CFO adsorbed on the Ru(0001) surface precovered with 9.8 × 10^14 O atoms/cm², 1.02 nm² cell / optB88-vdW//rev-vdW-DF2 (remark: the same calculation in rev-vdW-DF2 missed its lab check on clean surfaces; an adsorbed state may be short-lived) / shift in adsorption energy vs. the clean surface (positive if weaker) 0.62 eV
extra H atom on CoSi(100) (Co/Si termination) at a pre-existing H coverage of 10.2 nm⁻², 1.56 nm² cell / RPBE//rev-vdW-DF2 (remark: the same calculation in rev-vdW-DF2 missed its lab check on clean surfaces; the clean surface's cell may differ in width) / shift in adsorption energy vs. the clean surface (positive if weaker) 0.27 eV
AlH(CH₃) on Al/Rh-terminated RhAl(110) with 3.0 preadsorbed CH₂CHCH₂ per nm², 1.01 nm² cell / r2SCAN+rVV10//rev-vdW-DF2 (remark: the same calculation in rev-vdW-DF2 missed its lab check on clean surfaces; a bond is so stretched that an adsorbate may be little more than its pieces) / shift in adsorption energy vs. the clean surface (positive if weaker) 0.25 eV
H₂* on Rh(211) at an acac precoverage of 2.2 nm⁻², 1.78 nm² cell, acac: acetylacetonate / RPBE//rev-vdW-DF2 (remark: the same calculation in rev-vdW-DF2 missed its lab check on clean surfaces; it may split as it lands; the clean surface's cell may differ in width) / shift in adsorption energy vs. the clean surface (positive if weaker) 0.32 eV
Ir(C2H4)2(acac) adsorbed on Ir(211) precovered with 1.6 acac per nm², 1.82 nm² cell, acac: acetylacetonate / r2SCAN+rVV10//rev-vdW-DF2 (remark: the same calculation in rev-vdW-DF2 missed its lab check on clean surfaces; it may split as it lands; the layer has a lower arrangement that the search missed; the search may have missed a lower arrangement of the layer) / shift in adsorption energy vs. the clean surface (positive if weaker) 1.18 eV
ScCl₃ on Al/Sc-terminated Al₃Sc(111) with 5.2 preadsorbed C₂H₅ per nm², 1.16 nm² cell / rev-vdW-DF2 (remark: this method missed its lab check on clean surfaces; it binds differently on the clean surface) / shift in adsorption energy vs. the clean surface (positive if weaker) 1.74 eV
CH₂OH* on (CH₃)₃CN-precovered Mo(321), 3.0 (CH₃)₃CN nm⁻², 1.67 nm² cell / r2SCAN+rVV10//rev-vdW-DF2 (remark: the same calculation in rev-vdW-DF2 missed its lab check on clean surfaces; the layer has a lower arrangement that the search missed; the search may have missed a lower arrangement of the layer; the clean surface's cell may differ in width) / shift in adsorption energy vs. the clean surface (positive if weaker) 0.06 eV
AlH3(N(CH3)3) adsorbed on Al-terminated θ-CuAl2(001) precovered with 0.5 iPr-amd per nm², 1.83 nm² cell, iPr-amd: N,N'-diisopropylacetamidinate / RPBE//rev-vdW-DF2 (remark: the same calculation in rev-vdW-DF2 missed its lab check on clean surfaces; the clean surface's cell may differ in width) / shift in adsorption energy vs. the clean surface (positive if weaker) 0.18 eV